DFT results

With r2SCAN meta-GGA, we obtain for ordered Ba0.5Sr0.5Au2AgZn2 (C2/m) a Sr–neighbour distance averaged over the 14 closest atoms of 3.492 Å and a Ba–neighbour distance averaged over the 14 closest atoms of 3.514 Å.